{"compound": "ZnCaBaTe3", "space_group": "No. 63", "system": "neutral point defect V_{Zn}, 36-atom supercell, referenced to the pure elements", "method": "PBEsol", "remark": "doubtful", "ΔE_f [eV]": 2.17}
{"compound": "IrRh2CoAl4", "space_group": "R-3m", "system": "(11-20) surface, 6.2 Å film", "method": "PBEsol", "surface energy γ [J/m^2]": 2.21}